Calculated properties

Q: What does PBEsol+DMFT give for Tl-site Zn in NaMoTl₂F₆ (sodium molybdenum thallium fluoride) (Fm3̄m, No. 225) (on 1 of 8 sublattice sites)?
A: The long-time d-shell moment in the paramagnet (maximum over sites) is 2.835 Bohr magnetons and the largest instantaneous d-shell magnetic moment is 2.943 Bohr magnetons.

Q: What does PBEsol+DMFT give for the (001) facet of InMnI₃ (indium manganese iodide) (C2/m, No. 12) (10.6 Å thick) (remark: not the ground state)?
A: The long-time d-shell moment in the paramagnet (maximum over sites) is 4.837 Bohr magnetons and the largest instantaneous d-shell magnetic moment is 4.854 Bohr magnetons.

Q: What does PBEsol+DMFT give for Mo-site vanadium (next to 1 S, 2 Se and 3 Te) in Mo₃S₂SeTe₃ (Cm, No. 8) (on 1 of 15 sublattice sites)?
A: The long-time d-shell moment in the paramagnet (maximum over sites) is 0.158 Bohr magnetons and the largest instantaneous d-shell magnetic moment is 1.837 Bohr magnetons.

Q: What does PBEsol+DMFT give for neutral antisite Nb on the Mn sublattice (next to 8 Ti) in intermetallic Ti₂NbMn₃ (P4/mmm, No. 123) (24-atom supercell)?
A: The long-time d-shell moment in the paramagnet (maximum over sites) is 1.679 Bohr magnetons and the largest instantaneous d-shell magnetic moment is 2.532 Bohr magnetons.

Q: What does PBEsol+DMFT give for a neutral Ta vacancy in Ta3Ru (Pm-3n) (32-atom cell)?
A: The long-time d-shell moment in the paramagnet (maximum over sites) is 0.064 Bohr magnetons and the largest instantaneous d-shell magnetic moment is 1.550 Bohr magnetons.

Task: estimate the PBEsol+DMFT result for the (010) facet of intermetallic ScTa₂Ru (Immm, No. 71) (4.5 Å thick).
Answer: long-time d-shell moment in the paramagnet (maximum over sites) 0.000 Bohr magnetons, largest instantaneous d-shell magnetic moment 1.485 Bohr magnetons and QP mass enhancement 1.014

Q: What does PBEsol+DMFT give for C-site Cl in YMnC₂ (yttrium manganese carbide) (P6₃/mmc, No. 194) (on 1 of 16 sublattice sites)?
A: The long-time d-shell moment in the paramagnet (maximum over sites) is 2.517 Bohr magnetons and the largest instantaneous d-shell magnetic moment is 2.951 Bohr magnetons.

Task: estimate the PBEsol+DMFT result for intermetallic Co₂NiAl (P4/mmm, No. 123).
Answer: long-time d-shell moment in the paramagnet (maximum over sites) 0.718 Bohr magnetons and largest instantaneous d-shell magnetic moment 1.541 Bohr magnetons